1. Y-substituted Pbca Hf0.5Zr0.5O2 (antipolar orthorhombic), Y/(all cations) = 12.5%, compensating O vacancy site fraction = 3.12%, epitaxially strained to the (111) plane of the polar phase at -2% biaxial strain, in its own lowest-energy orientation, single Hf14Zr14Y4O62 SQS: r2SCAN+rVV10 mean atomic charge of Y from Bader analysis 2.25 e, mean atomic charge of Hf from Bader analysis 2.72 e, mean atomic charge of Zr from Bader analysis 2.68 e, mean atomic charge of O from Bader analysis -1.36 e
2. rs-ZnO with 4.17% Y and 2.08% charge-compensating vacancies on the cation sites, cell and ions relaxed to zero stress, single Zn45Y2O48 SQS cell: r2SCAN+rVV10 mean atomic charge of Y from Bader analysis 2.18 e, mean atomic charge of Zn from Bader analysis 1.33 e, mean atomic charge of O from Bader analysis -1.34 e